| crystal | case | theory | remark | Ga 2p3/2 binding energy shift relative to the substrate peak [eV] |
|---|---|---|---|---|
| beta-Ga2O3 (010) (clean surface) | surface Ga atom (bonded to 5 O; 1.7 Å below the adsorbate-free surface's top heavy atom) beside reacted SiF4 (split into F3Si (on Ga and O) and F (on Ga)), coverage 0.73 × 10¹⁴ cm⁻² | HSE06 ΔSCF on r²SCAN+rVV10 geometries | its lab check passed, but had no case like this; the surface is metastable, as it has a lower form; other products may be lower | 0.81 |